{"compound": "monoclinic ordered HgSi₀.₅Ge₀.₅S", "space_group": "Pc, No. 7", "method": "optB88-vdW", "remark": "doubtful: it includes the strain energy of another functional's geometry", "mixing enthalpy with respect to Pmn21 HgGeS and Pmn21 HgSiS [meV per atom]": 2.663}
{"compound": "monoclinic ordered HgSi₀.₇₅Ge₀.₂₅S", "space_group": "Cm, No. 8", "method": "r2SCAN", "mixing enthalpy with respect to Pmn21 HgGeS and Pmn21 HgSiS [meV per atom]": -1.710}